At the DFT (r2SCAN) level, Al4FeIr2 in I4/mmm (fixed FeCo2Al4 cell) shows an average nearest-neighbor distance of 2.454 Å and a ⟨d_NN⟩ (Ir site, 8-fold coordination) of 2.454 Å.
At the DFT (r2SCAN) level, AuLa3N3 in P4/mmm shows an E_f of -1.34 eV atom⁻¹.
According to PET-OMAD-S (machine-learned potential), S2SbSnY4 in P2/m has a Voigt–Reuss–Hill shear modulus of 37.99 GPa, a Young's modulus E in the Hill approximation of 97.38 GPa, a ν_H of 0.282, a polycrystalline longitudinal sound velocity of 4.714 km/s, a polycrystalline shear wave velocity of 2.599 km/s and a Θ_D (elastic) of 297.4 K.
At the HSE06+D3 level, Sn2PtS6 in C2/m (-1% biaxial strain in the (001) plane) shows a longest Sn–neighbour distance in the first coordination sphere of 2.556 Å and a perpendicular strain ε_⊥ along the (001) normal of 0.837 %.
According to SCAN, Ag3In2Sn2 in I4mm (+2% biaxial strain parallel to (001)) has a DOS near E_F (about ±0.2 eV) of 0.317 states/eV per atom.
At the DFT-PBEsol level, SrAl2S4 in I422 shows a m_e* of 0.45 mₑ.
At the PET-OMat-S (machine-learned potential) level, Co2FeSi in Fm-3m (+3% strain applied along the [111] axis) shows a V/N of 11.3 Å^3/atom.
At the PET-OMat-S (machine-learned potential) level, CdZr4 in C2/m (remark: without LO-TO splitting) shows a top zone-centre optical mode of 172 cm⁻¹.